Simulation summary

| Crystal | Space group | System | Method | Remark | Result |
|---|---|---|---|---|---|
| the reaction SiI2CH3* → CH3* + SiI2* on Si-terminated tetragonal WSi2(112) | - | - | harmonic transition-state theory on r2SCAN+rVV10//rev-vdW-DF2 | the same calculation in rev-vdW-DF2 missed its lab check on barriers; only an estimate, as no saddle converged | log10 of the forward rate coefficient in s⁻¹ at 200 °C 1.5; log10 of the forward rate coefficient in s⁻¹ at 300 °C 3.4; log10 of the forward rate coefficient in s⁻¹ at 400 °C 4.8 |
| dicobalt hexacarbonyl tert-butylacetylene adsorbed on a free sheet of graphene | - | coverage 0.77 per nm², intact | r2SCAN+rVV10 | - | net atoms-in-molecules (Bader) charge on the adsorbate -0.03 e; work function change upon adsorption 0.27 eV |
| W self-diffusion along the Σ3 (110) twist grain boundary in bcc W | - | - | GGA-PBEsol | the same calculation in r2SCAN missed its lab check | energy required to form a W vacancy 3.06 eV; formation energy of the W self-interstitial atom (SIA) 8.66 eV |
| free-standing wurtzite (P6_3mc) AlN(0001) slab with 6 cation layers | - | OH⁻/H⁺ adsorbed on the positive/negative polar surface, 4 of each per 2×2 supercell of area 33 Å² | r2SCAN+rVV10 | not checked against measurements | polar displacement in the middle of the film as a fraction of the bulk value, along the bulk displacement direction 112 %; mid-film cation–anion polar displacement (in-plane magnitude) 0.000 Å; mid-film polar displacement δ$_z$ (cations relative to anions, z toward the positive face) 0.661 Å |
| Os | #194 | freestanding nanowire (growth direction [10-10], diameter 0.55 nm), 8 atoms/cell, 300 K, I ∥ wire axis | PBEsol + non-self-consistent spin-orbit coupling on rescaled r2SCAN geometries | not checked against measurements; functionals differ widely on its moments; its moments gain little, and may vanish with more k-points | ballistic conductance G$_b$ 4.12 G₀; Sharvin conductance per unit cross section G$_{Sh}$/A 1.36 ×10¹⁵ S/m²; ratio of ballistic conductance per cross-sectional area to that of the bulk 1.24; conductivity relative to bulk at the same constant relaxation time 0.611 |
| N-covered Cu(100) at a coverage of 3.9 N atoms/nm², starting from the clean surface | - | reaction N(g) → N(surface), 1.01 nm² slab cell | r2SCAN+rVV10 | this method missed its lab check | avg. reaction energy, zero to current coverage -4.74 eV |
| gaseous CrO2H(OiPr) | - | name: hydrido(isopropoxo)dioxochromium | ωB97M-V//ωB97X-D3(BJ) | - | O(2p) character of the hole left by vertical ionisation 71 %; C(2p) character of the hole left by vertical ionisation 17 %; H(1s) character of the hole left by vertical ionisation 9 %; r$_{rms}$ of the orbital vacated on vertical ionisation 2.0 Å |
| pristine monoclinic ZrO$_2$(-111) | - | surface Zr atom (bonded to 6 O, and to Cl of the adsorbate; 0.8 Å below the adsorbate-free surface's top heavy atom; one of 2 alike) beside reacted SiMe3Cl (split into C3H9Si (on O) and Cl (on Zr)), adsorbate coverage of 0.75 per nm² | HSE06 ΔSCF on r2SCAN+rVV10 geometries | its lab check passed, but had no case like this; its calibration, in a metal, may not carry over; other products may be lower; less sure for a transition metal in a compound | Zr 3d5/2 XPS binding energy referred to the vacuum level of the surface before adsorption and calibrated to a single measured peak 186.72 eV |
| β-Si$_3$N$_4$(0001) terminated with 6.0 NH$_2$ and 6.0 NH groups per nm² | - | reaction N-Hf(NH2)2(NMe2)* + NH3 → N-Hf(NH2)3* + HNMe2 (co-reactant's ligand exchange; following N-H* + Hf(NMe2)4 → N-Hf(NMe2)3* + HNMe2 and then N-Hf(NMe2)3* + NH3 → N-Hf(NH2)(NMe2)2* + HNMe2 and then N-Hf(NH2)(NMe2)2* + NH3 → N-Hf(NH2)2(NMe2)* + HNMe2; the grafted Hf is bonded to one N, one NH and one NH2 of the surface), in-plane supercell area 1.50 nm² | transition-state theory on ωB97M-V//r2SCAN+rVV10 | r2SCAN+rVV10 missed its lab check on barriers; the products lie above the transition state | log₁₀ of the rate of crossing the barrier from the gas, per free site, in s⁻¹, at p = 1 Torr and T = 100 °C -2.0; log₁₀ of the rate of crossing the barrier from the gas, per free site, in s⁻¹, at p = 1 Torr and T = 200 °C -1.1; log₁₀ of the rate of crossing the barrier from the gas, per free site, in s⁻¹, at p = 1 Torr and T = 300 °C -0.6; log₁₀ of the rate of crossing the barrier from the gas, per free site, in s⁻¹, at p = 1 Torr and T = 400 °C -0.2; base-10 logarithm of the rate constant (s⁻¹) at 100 °C, with the adsorbed state as the initial state 1.0; base-10 logarithm of the rate constant (s⁻¹) at 200 °C, with the adsorbed state as the initial state 3.6 |
| P-for-Cu substitution at the (101)[010] symmetric tilt grain boundary in the θ phase CuAl$_2$ | - | on a Cu site at a distance of 1.3 Å from the grain boundary plane, 1 solute atom per 0.92 nm² of boundary | r2SCAN meta-GGA | not checked against measurements; a lower structure of the clean boundary exists; the solute relaxes over 1 Å off that site | E$_{seg}$ vs. substitutional solute in bulk CuAl$_2$ (E$_{seg}$ < 0: segregation favored) -0.01 eV |
| gaseous CClBr2⁻ | - | singlet, anion of: dibromochloromethyl radical | ωB97X-D3(BJ) | - | harmonic frequency ω_1 (of 6 modes, lowest first) 149 1/cm; harmonic frequency ω_2 (of 6 modes, lowest first) 180 1/cm; harmonic frequency ω_3 (of 6 modes, lowest first) 245 1/cm; harmonic frequency ω_4 (of 6 modes, lowest first) 495 1/cm; harmonic frequency ω_5 (of 6 modes, lowest first) 511 1/cm; harmonic frequency ω_6 (of 6 modes, lowest first) 584 1/cm |
| a-InGaZnO (In:Ga:Zn = 5:1:6) | - | Zn atom (bonded to 5 O; 3.16 Å from the defect) at interstitial H (charge -1; as H on metal; nearest metals Zn at 1.7 Å, In at 2.0 Å, In at 2.8 Å, In at 3.0 Å and Zn at 3.1 Å) | r2SCAN meta-GGA | such values missed their lab check; a learned potential made the glass; usually not the lowest form at this charge | zinc-67 quadrupolar coupling C_Q -15.2 MHz; electric field gradient asymmetry parameter 0.60 |
| OH-terminated amorphous Al$_2$O$_3$ (7.2 OH nm⁻²) | - | reaction O-[C5H15N2Si]* + MoO2Cl2 → O-MoOCl2(O[C5H15N2Si])* at a full inhibitor layer of tris(dimethylamino)(methyl)silane (bound by SiMe(NMe2)3 + H* → SiC5H15N2* + C2H7N; 1.8 per nm²), in-plane cell area 1.11 nm² | r2SCAN+rVV10 | not checked against measurements; one patch of a glass that a learned potential made; other bonds change too; the slab has a lower form | transition-state energy relative to the separated reactants 0.02 eV; transition-state energy relative to the adsorbed state 1.29 eV; ΔE, separated reactants → adsorbed products -0.77 eV |
| a-InGaZnO (In:Ga:Zn = 3:1:1) | - | In atom (bonded to 6 O; 3.42 Å from the defect) at interstitial H (charge -1; as a hydroxyl; nearest metals In at 2.7 Å, In at 2.8 Å, In at 2.9 Å, Ga at 2.9 Å and Zn at 3.1 Å) | r2SCAN meta-GGA | not checked against measurements; a learned potential made the glass; it may ionize in a larger cell; metals trap two of the electrons, and in HSE06 such forms are almost never as stable as charge +1; includes a lasting rearrangement of the glass; without the cell's charged background, about 0.2 eV higher per unit of positive charge; with the core hole its sign may differ | initial-state indium 1s core-electron binding energy minus its mean value in the film without defects -0.08 eV; initial-state In 1s core-level binding energy shift relative to the same atom in the defect-free structure 0.27 eV |
| Pt | Fm-3m | free-standing 4.07 nm thick (111) film, 18 atomic layers, 300 K, current along [10-1] | PBEsol + non-self-consistent spin-orbit coupling | not checked against measurements | width-normalised ballistic conductance for a chemical potential shift of -0.2 eV 87.5 G₀/nm; width-normalised ballistic conductance for a chemical potential shift of -0.1 eV 89.5 G₀/nm; width-normalised ballistic conductance for a chemical potential shift of +0.1 eV 71.4 G₀/nm; width-normalised ballistic conductance for a chemical potential shift of +0.2 eV 64.1 G₀/nm |
| Si(110), with one H on each top Si atom | - | O atom (in C2H5O2; bonded to C, and to Si of the surface) of reacted acetic acid (turned into C2H5O2 (with H from the slab, on Si)), coverage 0.80 per nm² | r2SCAN+rVV10 | other products may be lower | bonded O–C distance 1.42 Å; O–Si(surf) bond length 1.67 Å; height h above the top non-H atom of the adsorbate-free slab 1.2 Å |
| β-Ga$_2$O$_3$ | #12 | beryllium atom occupying a gallium lattice site (Be$_{Ga}$), Ga_tet site, -1 charge state, n$_{def}$ = 1×10²⁰ cm⁻³, scattering by free carriers not included | r2SCAN + T-matrix and Boltzmann transport | this method missed its lab check on dopants that give free carriers; the change in the bonds probably reaches beyond the atoms calculated | average phonon-defect scattering rate at 1.5 THz due to the mass difference only 0.28 ns⁻¹; average phonon-defect scattering rate at 2 THz due to the mass difference only 0.94 ns⁻¹; average phonon-defect scattering rate at 3 THz due to the mass difference only 4.1 ns⁻¹; average phonon-defect scattering rate at 4 THz due to the mass difference only 16 ns⁻¹; average phonon-defect scattering rate at 6 THz due to the mass difference only 45 ns⁻¹ |
| isolated system of one neutral manganese atom and one neutral gallium atom | - | Φ = V/V$_C$, with V$_C$ the bare-nucleus Coulomb repulsion, lowest electronic state found | scalar-relativistic r2SCAN | not checked against measurements | screening function at r = 2 Å -1.38e-05; screening function at r = 2.2 Å -0.000128 |
| fluorite CaF$_2$ | - | interstitial tungsten (W$_{i}$) | r2SCAN with HSE06 band edges | a lower state may be missing; spin-orbit coupling matters here, and is left out; less sure for a partly filled d or f shell; the host's gap may be too narrow | (+1/0) level relative to the valence band maximum 7.47 eV; donor ionization energy (+1/0) 1.97 eV |
| gaseous MoO(OSiCl(OSiH3)2)Cl3 | - | - | ωB97X-D3(BJ) | - | μ 2.42 D |
| OBO(a) → BO(a) + O(a) on the Mo(321) facet | - | - | harmonic transition-state theory on RPBE//rev-vdW-DF2 | - | log10 of the forward rate coefficient in s⁻¹ at 200 °C 5.4; log10 of the forward rate coefficient in s⁻¹ at 300 °C 6.8; log10 of the forward rate coefficient in s⁻¹ at 400 °C 7.7; log10 of the site-normalized backward rate constant in s⁻¹ at unit coverages, 300 °C 4.8 |
| HfO2 | Pca21 | Si on Hf's site, charge +1, spin 1/2, about C1 symmetry, nucleus: Hf with 7 O at 2.00 to 2.72 Å, 2.72 Å from the atom with the most spin | HSE06 hybrid DFT | the electron may be partly the host's own | Voronoi spin population of the atom -0.002 electrons; integrated d spin density inside the atomic PAW sphere -0.002 electrons |
| monoclinic P21/c ZrO$_2$ with 6.25% cation-site Sc doping and 1.56% of O sites vacant for charge compensation | - | in-plane cell vectors of the polar phase's (001) plane scaled by -1% biaxial strain, own orientation of lowest energy, one special quasi-random Zr$_{30}$Sc$_2$O$_{63}$ cell | r2SCAN+rVV10 | not checked against measurements | short lattice constant of the pseudocubic cell 5.009 Å; length of the middle pseudocubic axis 5.208 Å; largest pseudocubic lattice parameter 5.326 Å |
| bare (110) face of NiAl | - | surface Al atom (bonded to 6 Ni and 2 Al, and to N of the adsorbate; 0.3 Å above the adsorbate-free surface's top heavy atom) beside intact adsorbed HNEt2, adsorbate coverage of 1.08 per nm² | PBEsol ΔSCF on r2SCAN+rVV10 geometries | its lab check passed, but had no case like this | E$_B$(Al 2p3/2) − E$_B$(substrate Al 2p3/2) 0.31 eV |
| a-InGaZnO (In:Ga:Zn = 2:2:1) | - | In atom (neighbours O at 2.07, 2.10, 2.13 and 2.13 Å; H at 2.27 Å; nearest metal In at 3.22 Å; 2.27 Å from the defect) at interstitial H (charge 0; as H on metal; nearest metals In at 2.3 Å, Ga at 2.3 Å, In at 2.4 Å, Ga at 2.4 Å and Ga at 2.9 Å) | LAK on r2SCAN geometries | a learned potential made the glass; the isotropic part lacks core polarization; this form is never the stable one in HSE06 | isotropic ¹¹⁵In HFCC -165 MHz; principal value of A(¹¹⁵In) with the smallest magnitude -153 MHz; principal hyperfine parameter A$_{ii}$ of ¹¹⁵In (second largest in magnitude) -169 MHz; largest-magnitude eigenvalue of the In-115 hyperfine matrix -173 MHz |
| sandwich of non-crystalline HfO$_2$ between TiN(001) slabs (oxygen content raised by 5.2 atoms per nm²) | - | O atom (bonded to 1 Al at 1.76 Å and 2 Hf at 2.03 to 2.08 Å; bonded to the added Al; 4.0 Å into the amorphous HfO2 from the electrode's outer plane) at Al on Hf's site (3.1 Å into the amorphous HfO2 from the electrode's outer plane) in a stack | r2SCAN meta-GGA | one small model of the interface; the stack has a lower, rebuilt form; includes a wider rearrangement of the stack | Bader charge on O in the ground state -1.44 e; screening charge (electrons gained) on the core-hole atom in bands within roughly 1 eV of E$_F$ 0.00 |
| calcium and silicon co-doped AlN, hexagonal BN-like polymorph with planarity enforced, 8.33% and 8.33% of cation sites respectively | - | in-plane cell vectors of the wurtzite phase's (0001) plane scaled by +2% biaxial strain, one special quasi-random Al$_{40}$Ca$_4$Si$_4$N$_{48}$ cell | r2SCAN+rVV10 | - | effective coordination number around Al 3.8; mean bond distance of Al to its bonded neighbours 1.873 Å; effective coordination number around Ca 4.6; mean bond distance of Ca to its bonded neighbours 2.151 Å; effective coordination number around Si 4.1; mean bond distance of Si to its bonded neighbours 1.805 Å |
| NiSi$_2$ | #225 | freestanding 0.62 nm thick membrane with (111) surface orientation, made, 6 atomic planes, both sides ending in Si 0.78 Å above the adjacent Ni plane as cut, ordered H overlayer adsorbed on the upper side at 8 atoms nm⁻², current in the [1-21] direction at 300 K | RPBE on rescaled r2SCAN geometries | not checked against measurements; for the clean film: a slightly lower magnetic state may exist | ballistic conductance ratio G/G$_{clean}$ (same crystallographic direction) 0.824 |
| amorphous Ga-Zn-O with Ga:Zn = 1:2 | - | Zn atom (bonded to 4 O at 1.89 to 2.14 Å), no defects, quench #1 | HSE06 on r2SCAN geometries | such values missed their lab check; a learned potential made the glass | zinc-67 quadrupolar coupling C_Q 26.3 MHz |
| gas-phase ion-pair formation e⁻ + SiMe2Ph → SiMePh⁺ + CH3⁻ + e⁻ | - | - | r2SCAN-D4//ωB97X-D3(BJ) | not checked against measurements | E$_{th}$ (thermochemical, 0 K) 10.01 eV |
| organosilicate glass (SiCOH) with 25% of its bridges as Si-CH$_2$-Si (Si$_{32}$C$_{16}$O$_{48}$H$_{32}$ model) | - | reaction Si-C + NH3 → Si-NH2 + H-C of one molecule with one Si-C bond, scission of one 1.84 Å bond chosen for its low-energy product, with 3 O and 1 C around the attacked silicon and 2 H and 2 Si around the leaving carbon, whose other bonds lie 106°, 111° and 117° from it | r2SCAN+rVV10 | the glass is a bond-switching model | change in zero-point energy on forming the prereaction complex from the gas-phase molecule and the empty glass 0.04 eV; ZPE of the transition state minus that of the free gas and the empty glass -0.01 eV; zero-point energy correction to the reaction energy (relative to the free gas and the empty glass) 0.07 eV |
| OH-terminated amorphous SiO$_2$ (4.1 OH nm⁻²) | - | reaction O-H* + RuO4 → O-RuO3(OH)* at a full inhibitor layer of benzotriazole (bound by benzotriazole + OH* → C6H4N3* + H2O; 2.1 per nm²), 1.45 nm² supercell, gas pressure 10 Pa | transition-state theory on optB88-vdW//r2SCAN+rVV10 | not checked against measurements; one patch of a glass that a learned potential made; the product can fall back, so it assumes a further step that takes 1 s; the slab has a lower form; with estimated vibrations | log10 of the net turnover frequency in s⁻¹ at 150 °C, neglecting competing reactions -20.1; log10 of the net turnover frequency in s⁻¹ at 250 °C, neglecting competing reactions -18.6; log10 of the net turnover frequency in s⁻¹ at 350 °C, neglecting competing reactions -17.5 |